magnesium tungsten nitride (MgW3N4) (space group Pm-3m, No. 221), start: r²SCAN
functional: G₀W₀@r²SCAN
lifetime of electrons at 2 eV by G0W0: 3.1 fs
inelastic mean free path of electrons at 2 eV by G0W0: 1.43 nm
lifetime of holes at 2 eV by G0W0: 3.2 fs
inelastic mean free path of holes at 2 eV by G0W0: 2.7 nm
inelastic mean free path of electrons at 5 eV by G0W0: 0.9 nm

vanadium nitride (V3N2) (space group R-3c, No. 167)
functional: G₀W₀@r²SCAN
lifetime of electrons at 2 eV by G0W0: 3.0 fs
inelastic mean free path of electrons at 2 eV by G0W0: 0.6 nm
inelastic mean free path of electrons at 5 eV by G0W0: 0.2 nm
lifetime of holes at 2 eV by G0W0: 5.0 fs
inelastic mean free path of holes at 2 eV by G0W0: 1.18 nm

Au-Bi compound AuBi2 (space group I4/mmm, No. 139)
functional: G₀W₀@r²SCAN
lifetime of electrons at 2 eV by G0W0: 7.7 fs
inelastic mean free path of electrons at 2 eV by G0W0: 7.6 nm
inelastic mean free path of electrons at 5 eV by G0W0: 2.1 nm
lifetime of holes at 2 eV by G0W0: 8.8 fs
inelastic mean free path of holes at 2 eV by G0W0: 6.3 nm

Ba-Pt compound BaPt (space group P63/mmc, No. 194)
functional: G₀W₀@r²SCAN
lifetime of electrons at 2 eV by G0W0: 4.2 fs
inelastic mean free path of electrons at 2 eV by G0W0: 1.53 nm
inelastic mean free path of electrons at 5 eV by G0W0: 0.8 nm
lifetime of holes at 2 eV by G0W0: 8.6 fs
inelastic mean free path of holes at 2 eV by G0W0: 3.5 nm

Hf2CoAl8 (space group P4/mmm)
functional: G₀W₀@r²SCAN
lifetime of electrons at 2 eV by G0W0: 9.0 fs
inelastic mean free path of electrons at 2 eV by G0W0: 4.3 nm
inelastic mean free path of electrons at 5 eV by G0W0: 1.1 nm
lifetime of holes at 2 eV by G0W0: 8.3 fs
inelastic mean free path of holes at 2 eV by G0W0: 2.6 nm

B2 AlPd (space group Pm-3m, No. 221)
functional: G₀W₀@r²SCAN
lifetime of electrons at 2 eV by G0W0: 11.9 fs
inelastic mean free path of electrons at 2 eV by G0W0: 11.3 nm
inelastic mean free path of electrons at 5 eV by G0W0: 4.2 nm
lifetime of holes at 2 eV by G0W0: 7.6 fs
inelastic mean free path of holes at 2 eV by G0W0: 5.9 nm

niobium nickel arsenide (Nb2NiAs) (space group P21/m, No. 11)
functional: G₀W₀@r²SCAN
lifetime of electrons at 2 eV by G0W0: 7.2 fs
inelastic mean free path of electrons at 2 eV by G0W0: 1.7 nm
inelastic mean free path of electrons at 5 eV by G0W0: 0.6 nm
lifetime of holes at 2 eV by G0W0: 5.2 fs
inelastic mean free path of holes at 2 eV by G0W0: 0.9 nm

yttrium gallium silicide (Y3Ga3Si) (space group Imm2, No. 44)
functional: G₀W₀@r²SCAN
lifetime of electrons at 2 eV by G0W0: 6.5 fs
inelastic mean free path of electrons at 2 eV by G0W0: 2.9 nm
inelastic mean free path of electrons at 5 eV by G0W0: 0.6 nm
lifetime of holes at 2 eV by G0W0: 4.4 fs
inelastic mean free path of holes at 2 eV by G0W0: 1.6 nm

Ta2AlC MAX phase (space group P63/mmc)
functional: G₀W₀@r²SCAN
lifetime of electrons at 2 eV by G0W0: 8.6 fs
inelastic mean free path of electrons at 2 eV by G0W0: 4.1 nm
inelastic mean free path of electrons at 5 eV by G0W0: 0.8 nm
lifetime of holes at 2 eV by G0W0: 12.5 fs
inelastic mean free path of holes at 2 eV by G0W0: 4.6 nm

indium zirconium selenide (InZr2Se4) (space group P2/m, No. 10)
functional: G₀W₀@r²SCAN
lifetime of electrons at 2 eV by G0W0: 2.2 fs
inelastic mean free path of electrons at 2 eV by G0W0: 0.8 nm
inelastic mean free path of electrons at 5 eV by G0W0: 0.8 nm
lifetime of holes at 2 eV by G0W0: 8.1 fs
inelastic mean free path of holes at 2 eV by G0W0: 2.69 nm

zirconium nickel germanide (Zr2NiGe2) (space group C2/m, No. 12)
functional: G₀W₀@r²SCAN
lifetime of electrons at 2 eV by G0W0: 7.2 fs
inelastic mean free path of electrons at 2 eV by G0W0: 2.3 nm
inelastic mean free path of electrons at 5 eV by G0W0: 0.5 nm
lifetime of holes at 2 eV by G0W0: 5.6 fs
inelastic mean free path of holes at 2 eV by G0W0: 0.7 nm

sodium zirconium nitride (NaZr3N4) (space group R-3m, No. 166)
functional: G₀W₀@r²SCAN
lifetime of electrons at 2 eV by G0W0: 4.1 fs
inelastic mean free path of electrons at 2 eV by G0W0: 1.6 nm
inelastic mean free path of electrons at 5 eV by G0W0: 0.7 nm

calcium yttrium selenide (Ca4YSe5) (space group I4/mmm, No. 139)
functional: G₀W₀@r²SCAN
lifetime of electrons at 2 eV by G0W0: 4.0 fs
inelastic mean free path of electrons at 2 eV by G0W0: 1.9 nm
inelastic mean free path of electrons at 5 eV by G0W0: 0.93 nm

Pt-Au compound Pt3Au (space group Pm-3m, No. 221)
functional: G₀W₀@r²SCAN
lifetime of electrons at 2 eV by G0W0: 5.8 fs
inelastic mean free path of electrons at 2 eV by G0W0: 5.8 nm
inelastic mean free path of electrons at 5 eV by G0W0: 3.06 nm
lifetime of holes at 2 eV by G0W0: 2.3 fs
inelastic mean free path of holes at 2 eV by G0W0: 1.1 nm

HgZrS2 (space group C2/m)
functional: G₀W₀@r²SCAN
lifetime of electrons at 2 eV by G0W0: 2.89 fs
inelastic mean free path of electrons at 2 eV by G0W0: 1.1 nm
inelastic mean free path of electrons at 5 eV by G0W0: 1.0 nm
lifetime of holes at 2 eV by G0W0: 5.4 fs
inelastic mean free path of holes at 2 eV by G0W0: 1.9 nm

palladium selenide (Pd4Se) (space group P-421c, No. 114)
functional: G₀W₀@r²SCAN
lifetime of electrons at 2 eV by G0W0: 8.0 fs
inelastic mean free path of electrons at 2 eV by G0W0: 3.9 nm
inelastic mean free path of electrons at 5 eV by G0W0: 1.2 nm
lifetime of holes at 2 eV by G0W0: 2.7 fs
inelastic mean free path of holes at 2 eV by G0W0: 0.3 nm

Hf-Pd-Ag compound Hf4PdAg (space group P4/mmm, No. 123)
functional: G₀W₀@r²SCAN
lifetime of electrons at 2 eV by G0W0: 6.8 fs
inelastic mean free path of electrons at 2 eV by G0W0: 2.0 nm
inelastic mean free path of electrons at 5 eV by G0W0: 0.5 nm
lifetime of holes at 2 eV by G0W0: 3.6 fs
inelastic mean free path of holes at 2 eV by G0W0: 1.3 nm

Hf3CS3 (space group P21/m, No. 11)
functional: G₀W₀@r²SCAN
lifetime of electrons at 2 eV by G0W0: 6.6 fs
inelastic mean free path of electrons at 2 eV by G0W0: 2.5 nm
inelastic mean free path of electrons at 5 eV by G0W0: 0.7 nm
lifetime of holes at 2 eV by G0W0: 12.2 fs
inelastic mean free path of holes at 2 eV by G0W0: 4.4 nm

Sr-Zn-Bi compound SrZnBi2 (space group I4/mmm, No. 139)
functional: G₀W₀@r²SCAN
lifetime of electrons at 2 eV by G0W0: 20.1 fs
inelastic mean free path of electrons at 2 eV by G0W0: 8.6 nm
inelastic mean free path of electrons at 5 eV by G0W0: 1.7 nm
lifetime of holes at 2 eV by G0W0: 7.2 fs
inelastic mean free path of holes at 2 eV by G0W0: 4.4 nm

Ti-Nb compound Ti2Nb3 (space group I4/mmm, No. 139), start: r²SCAN
functional: G₀W₀@r²SCAN
lifetime of electrons at 2 eV by G0W0: 4.59 fs
inelastic mean free path of electrons at 2 eV by G0W0: 2.6 nm
lifetime of holes at 2 eV by G0W0: 2.6 fs
inelastic mean free path of holes at 2 eV by G0W0: 0.9 nm
inelastic mean free path of electrons at 5 eV by G0W0: 0.5 nm

MoB (space group I41/amd)
functional: G₀W₀@r²SCAN
lifetime of electrons at 2 eV by G0W0: 6.2 fs
inelastic mean free path of electrons at 2 eV by G0W0: 2.1 nm
inelastic mean free path of electrons at 5 eV by G0W0: 0.9 nm
lifetime of holes at 2 eV by G0W0: 10.9 fs
inelastic mean free path of holes at 2 eV by G0W0: 5.2 nm

Co2Ge3 (space group C2/c)
functional: G₀W₀@r²SCAN
lifetime of electrons at 2 eV by G0W0: 6.6 fs
inelastic mean free path of electrons at 2 eV by G0W0: 3.7 nm
inelastic mean free path of electrons at 5 eV by G0W0: 1.4 nm
lifetime of holes at 2 eV by G0W0: 5.2 fs
inelastic mean free path of holes at 2 eV by G0W0: 0.7 nm

rhenium nitride (Re2N) (space group P-31m, No. 162), start: r²SCAN
functional: G₀W₀@r²SCAN
lifetime of electrons at 2 eV by G0W0: 6.5 fs
inelastic mean free path of electrons at 2 eV by G0W0: 2.3 nm
lifetime of holes at 2 eV by G0W0: 7.9 fs
inelastic mean free path of holes at 2 eV by G0W0: 2.16 nm
inelastic mean free path of electrons at 5 eV by G0W0: 0.8 nm

Ag-Zn compound AgZn3 (space group P63/mmc, No. 194)
functional: G₀W₀@r²SCAN
lifetime of electrons at 2 eV by G0W0: 23.7 fs
inelastic mean free path of electrons at 2 eV by G0W0: 26.8 nm
inelastic mean free path of electrons at 5 eV by G0W0: 4.8 nm
lifetime of holes at 2 eV by G0W0: 12.7 fs
inelastic mean free path of holes at 2 eV by G0W0: 15.6 nm

Os-Au-Be compound Os2AuBe3 (space group P4/mmm, No. 123)
functional: G₀W₀@r²SCAN
lifetime of electrons at 2 eV by G0W0: 8.0 fs
inelastic mean free path of electrons at 2 eV by G0W0: 6.6 nm
inelastic mean free path of electrons at 5 eV by G0W0: 1.9 nm
lifetime of holes at 2 eV by G0W0: 3.8 fs
inelastic mean free path of holes at 2 eV by G0W0: 1.33 nm

Ru-Be compound RuBe4 (space group I4/m, No. 87)
functional: G₀W₀@r²SCAN
lifetime of electrons at 2 eV by G0W0: 8.1 fs
inelastic mean free path of electrons at 2 eV by G0W0: 5.9 nm
inelastic mean free path of electrons at 5 eV by G0W0: 1.6 nm
lifetime of holes at 2 eV by G0W0: 10.3 fs
inelastic mean free path of holes at 2 eV by G0W0: 3.2 nm

Ta5Al3C (space group P63/mcm)
functional: G₀W₀@r²SCAN
lifetime of electrons at 2 eV by G0W0: 8.6 fs
inelastic mean free path of electrons at 2 eV by G0W0: 2.7 nm
inelastic mean free path of electrons at 5 eV by G0W0: 0.5 nm
lifetime of holes at 2 eV by G0W0: 8.3 fs
inelastic mean free path of holes at 2 eV by G0W0: 1.4 nm

Ag-Al compound Ag3Al (space group R3, No. 146)
functional: G₀W₀@r²SCAN
lifetime of electrons at 2 eV by G0W0: 16.3 fs
inelastic mean free path of electrons at 2 eV by G0W0: 9.6 nm
inelastic mean free path of electrons at 5 eV by G0W0: 2.0 nm
lifetime of holes at 2 eV by G0W0: 14.0 fs
inelastic mean free path of holes at 2 eV by G0W0: 8.7 nm

InGeTe2 (space group R-3m, No. 166)
functional: G₀W₀@r²SCAN
lifetime of electrons at 2 eV by G0W0: 13.1 fs
inelastic mean free path of electrons at 2 eV by G0W0: 14.1 nm
inelastic mean free path of electrons at 5 eV by G0W0: 2.5 nm
lifetime of holes at 2 eV by G0W0: 10.5 fs
inelastic mean free path of holes at 2 eV by G0W0: 8.2 nm

Nb-Mo compound NbMo3 (space group Fm-3m, No. 225)
functional: G₀W₀@r²SCAN
lifetime of electrons at 2 eV by G0W0: 15.8 fs
inelastic mean free path of electrons at 2 eV by G0W0: 7.5 nm
inelastic mean free path of electrons at 5 eV by G0W0: 1.5 nm
lifetime of holes at 2 eV by G0W0: 10.0 fs
inelastic mean free path of holes at 2 eV by G0W0: 4.7 nm

Li-Tl-Pb compound Li6TlPb3 (space group P21/m, No. 11)
functional: G₀W₀@r²SCAN
lifetime of electrons at 2 eV by G0W0: 7.5 fs
inelastic mean free path of electrons at 2 eV by G0W0: 4.9 nm
inelastic mean free path of electrons at 5 eV by G0W0: 1.1 nm
lifetime of holes at 2 eV by G0W0: 4.7 fs
inelastic mean free path of holes at 2 eV by G0W0: 2.0 nm

OsGe2 (space group C2/m)
functional: G₀W₀@r²SCAN
lifetime of electrons at 2 eV by G0W0: 16.4 fs
inelastic mean free path of electrons at 2 eV by G0W0: 8.0 nm
inelastic mean free path of electrons at 5 eV by G0W0: 2.5 nm
lifetime of holes at 2 eV by G0W0: 19.6 fs
inelastic mean free path of holes at 2 eV by G0W0: 6.4 nm